First-principles data

## abstraction reaction Co(TMEDA)Cl2 + NH2 -> Co(CH3N(CH2)CH2CH2N(CH3)CH3)Cl2 + NH3 (gas phase), tmeda: tetramethylethylenediamine
ωB97X-D3(BJ) results
distance between the C and H atoms of the reacting bond in the first reactant: 1.10 Å
Mayer bond order of the reacting C-H bond in the first reactant: 0.95
Hirshfeld atomic charge on cobalt in reactant 1: 0.26 e
net atomic charge on the first reactant's reaction-site C from Hirshfeld population analysis: -0.06 e